First-principles data

Formula  Space group  Case  Functional  Remark  Surface energy σ [J m-2]
In3Te  Pnma  (001)-oriented surface, 6.5 Å film  PET-OMAD-S (machine-learned potential)  -  0.26
CsRh2As2  I4/mmm  (101) surface, 11.5 Å film  LDA  doubtful: it includes the strain energy of another functional's geometry  1.03
Zr2CoGa3  P6_3/mmc  (10-10)-oriented surface, 13.5 Å film  vdW-DF-cx  doubtful: it includes the strain energy of another functional's geometry  1.86
LaIrZn  P-6m2  (11-20) surface, 4.3 Å film  PET-OMat-S (machine-learned potential)  -  0.74
Y3Cu  P4/mmm  (110)-oriented surface, 12.2 Å film  PBEsol  -  1.06
YbAg2Si2  I4/mmm  (100)-oriented surface, 8.3 Å film  PBEsol  -  1.35
TiHfCN  P4/mmm  (110)-oriented surface, 8.8 Å film  optB88-vdW  doubtful: it includes the strain energy of another functional's geometry  1.77
BaAgF5  P-1  (100)-oriented surface, 8.3 Å film  SevenNet-l3i5 (machine-learned potential)  -  0.33
Ti2InN  R-3m  (11-20)-oriented surface, 9.2 Å film  HSE06  doubtful: it includes the strain energy of another functional's geometry  1.72
Co3Ni2  R-3m  (0001)-oriented surface, 10.0 Å film  r2SCAN  -  2.04
Ga2AlAsTe3  Cm  (010)-oriented surface, 6.1 Å film  HSE06  -  0.41
Hf2Ti2C3N  R-3m  (11-20)-oriented surface, 6.3 Å film  HSE06  doubtful: it includes the strain energy of another functional's geometry  3.33
SrLaCo  Cmcm  (100)-oriented surface, 3.9 Å film  r2SCAN  doubtful: a label or description may not fit the structure that was computed  0.58
Ti3Ag  P4/nmm  (100)-oriented surface, 4.3 Å film  PET-OMAD-S (machine-learned potential)  doubtful: the cell's symmetry or starting geometry may have kept it from a lower structure  1.94
ordered Ga0.5Al0.5Sb  Pca2_1  (100)-oriented surface, 15.0 Å film  rev-vdW-DF2  doubtful: it includes the strain energy of another functional's geometry  0.57
fergusonite LaNbO4  C2/c  (110) surface, 9.8 Å film  r2SCAN  -  1.06